DFT results

BaCaMn<sub>2</sub>O<sub>6</sub> [P-6m2, no. 187] was studied in DFT (PBE), where its ρ equals 4.877 g cm⁻³, its average nearest-neighbour interatomic distance equals 2.087 Å, its unit-cell parameter a equals 5.547 Å, its unit-cell edge length c equals 4.898 Å and its Ca-site bond length averaged over the 12 nearest neighbours equals 2.886 Å.
BAl<sub>3</sub>N<sub>4</sub> [Cm, no. 8] was studied in DFT (r2SCAN), where its ρ equals 3.333 g cm⁻³, its average nearest-neighbour interatomic distance equals 1.721 Å, its unit-cell parameter a equals 9.583 Å, its b lattice parameter equals 5.954 Å, its unit-cell edge length c equals 7.038 Å and its ∠(a, c) of the conventional cell equals 132.8 °.